DFT results

Co$_{2}$CaP$_{2}$ (P4/nmm, tetragonal) by SevenNet-l3i5 (machine-learned potential) => volume 14 Å³ per atom